Crystal	Space group	Case	Functional	Remark	Result
(001) orthorhombic CaZrO₃ surface	No. 62	5.6 Å thick film	HSE06	-	electron affinity χ 1.81 eV
ScNbO₄	No. 88	-	SevenNet-l3i5 (machine-learned potential)	-	heat of formation -2.96 eV atom⁻¹
(001) FePTe surface	No. 14	11.0 Å thick film	PBEsol	-	surface energy per unit area 1.26 J/m2
(112̄0) Sc₃Sb₂S surface	No. 164	5.9 Å thick film	HSE06	-	calculated VBM–CBM gap 0.00 eV
SrBi₂TiO₆	No. 146	Ge_Bi center (6-fold site), sublattice concentration 1/6	r2SCANh	-	calculated widest gap in the density of states around E_F 1.270 eV; calculated energy separation between the highest filled and lowest empty states 1.270 eV; total magnetic moment per cell 1 Bohr magnetons; largest on-site spin moment 0.324 Bohr magnetons
Bi₂SeTe₂	No. 12	-	rev-vdW-DF2	-	atomic volume 32.9 Å3/atom
K2TlBr3	Immm	-	r2SCAN	doubtful	orientationally averaged effective hole mass (harmonic average) 0.946 m_e
Zr3Co2PtAl3	P-62m	(10-10) surface, 6.0 Å film	rVV10	doubtful: it includes the strain energy of another functional's geometry	surface energy per unit area 2.29 J/m2
TaFe₄Zn	No. 216	Mo_Ta center, sublattice concentration 1/4	PBEsol	doubtful	average DOS within approximately ±0.4 eV of the Fermi level 0.868 states/eV per atom; spin polarization near the Fermi level -10.97 %; total magnetic moment per cell 22.53 Bohr magnetons; largest on-site spin moment 1.561 Bohr magnetons
Sc₁₂FeRu₁₇Sn₆	No. 162	-	PBEsol	-	average DOS within approximately ±0.4 eV of the Fermi level 0.762 states/eV per atom; spin polarization near the Fermi level -10.82 %; largest on-site spin moment 2.053 Bohr magnetons
V₃Ga₂N	No. 213	-	r2SCAN+D3(BJ)-ATM	-	average DOS within approximately ±0.4 eV of the Fermi level 0.581 states/eV per atom
La₃RuIn	-	slab model of the (101̄0) surface, ca. 13 Å thick, in the ordered crystal's own setting, outermost La sites occupied by Y	HSE06	-	work function Φ 3.09 eV